First-principles data

formula, symmetry, system, functional, result, expt.
MgScInSiO6, No. 146, -, HSE06, calculated density 5.018 g/cm³; mean nearest-neighbour (NN) spacing 1.881 Å; a-axis length 5.109 Å; unit-cell parameter c 13.53 Å; ⟨d⟩ from the Sc site to its 6 NNs 2.116 Å, -
LaRuMnSi2, F222, -, r2SCAN, calculated density 6.498 g/cm³; mean nearest-neighbour (NN) spacing 2.565 Å; a-axis length 5.793 Å; b-axis lattice constant 10.51 Å; unit-cell parameter c 17.69 Å, -
Bi3SbS3, No. 11, -, HSE06, calculated density 6.370 g/cm³; mean nearest-neighbour (NN) spacing 2.692 Å; a-axis length 8.913 Å; b-axis lattice constant 4.134 Å; unit-cell parameter c 11.97 Å; angle between the a and c axes of the conventional cell 93.20 °, -
BaSrAgP, No. 216, -, HSE06, calculated density 5.149 g/cm³; mean nearest-neighbour (NN) spacing 3.365 Å; a-axis length 7.771 Å; ⟨d⟩ from the P site to its 8 NNs 3.365 Å, -
CdPbO2, No. 25, at 8 GPa, HSE06+D3, calculated density 10.06 g/cm³; mean nearest-neighbour (NN) spacing 2.238 Å; ⟨d⟩ from the Pb site to its 4 NNs 2.364 Å, -
Ru2CoNi4, No. 44, -, PBEsol, calculated density 10.45 g/cm³; mean nearest-neighbour (NN) spacing 2.462 Å; a-axis length 2.530 Å; b-axis lattice constant 3.550 Å; unit-cell parameter c 17.55 Å; ⟨d⟩ from the Ru site to its 12 NNs 2.530 Å, -
TaNbS5, No. 6, -, r2SCAN, calculated density 4.183 g/cm³; mean nearest-neighbour (NN) spacing 2.382 Å; a-axis length 4.896 Å; b-axis lattice constant 4.747 Å; unit-cell parameter c 7.807 Å; angle between the a and c axes of the conventional cell 108.2 °, -
Li2SnO3 (lithium stannate), No. 36, -, PBEsol, calculated density 4.186 g/cm³; mean nearest-neighbour (NN) spacing 1.943 Å; a-axis length 10.05 Å; b-axis lattice constant 5.601 Å; unit-cell parameter c 5.088 Å; ⟨d⟩ from the Sn site to its 4 NNs 1.979 Å, "Li2SnO3 (β, C2/c): density = 4.98 g/cm³ (single crystal, X-ray density, X-ray diffraction)"